DFT results

[hybrid DFT (HSE06)] Cd1 Pb2 Se1 Te2 in C2/m: min. internuclear distance = 2.853 Å
[PBEsol+DMFT] Ga9 Y1 Zr2 in P4/mmm, Ti at the Zr position, on 1 of 4 sublattice sites: long-time d-shell moment in the paramagnet (maximum over sites) = 0.143 μ_B, largest instantaneous d-shell magnetic moment = 1.640 μ_B